Computed values

| Crystal | Theory | Remark | κL along a at 300 K (BTE, r2SCAN+U) [W/m·K] | b-axis κL at 300 K from the phonon BTE with r2SCAN+U [W/m·K] | Phonon thermal conductivity in the c direction at 300 K from the BTE with r2SCAN+U force constants [W/m·K] | Maximum directional κL at 300 K from the r2SCAN+U phonon Boltzmann transport equation [W/m·K] | κl,avg (300 K, isotopically pure, BTE, r²SCAN+U) [W/m·K] |
|---|---|---|---|---|---|---|---|
| pseudobrookite ferric titanate | r²SCAN+U | without scattering by spins | 8.98 | 8.13 | 11.27 | 11.27 | 9.48 |